Simulation summary

| Compound | Symmetry | Case | Method | Remark | Principal value of A(¹⁹F) with the smallest magnitude [MHz] | Principal value of A(¹⁹F) with the second-largest magnitude [MHz] | ¹⁹F principal hyperfine coupling constant (largest in magnitude) [MHz] | Core spin-polarization component of the ¹⁹F isotropic HFCC [MHz] |
|---|---|---|---|---|---|---|---|---|
| ordered Hf0.5Zr0.5O2 | Pc | F–Y complex (FO–YZr), polar orthorhombic phase, Hf and Zr in alternate (001) planes, charge -1, spin 1/2, on the O site with 1 Hf and 2 Zr at a mean 2.11 Å, about C1 symmetry, nucleus: F with 1 Zr at 2.19 Å, 1 Hf at 2.21 Å and 1 Y at 2.34 Å, part of the defect, 2.19 Å from the atom with the most spin | hybrid DFT (HSE06) | this charge is never the stable one; in a test radical the isotropic part was over 25% off the all-electron value | -14.1 | 14.6 | -14.9 | -2.85 |